{"compound": "one W adatom on the Cu(110) surface biaxially compressed by 3%", "method": "RPBE", "remark": "not checked against measurements; the adatom is metastable, as it's lower once it enters or rearranges the surface; the adatom is partly embedded, or the surface buckles under it", "hopping diffusion barrier in the easiest direction [eV]": 0.457, "hopping diffusion barrier in the second easiest direction [eV]": 2.087, "barrier for exchange with a surface atom [eV]": 0.165}
{"compound": "a single Y adatom on Au(111)", "method": "PBEsol", "remark": "the same calculation in r2SCAN+rVV10 missed its lab check on barriers", "hopping diffusion barrier in the easiest direction [eV]": 0.071, "barrier for exchange with a surface atom [eV]": 0.495}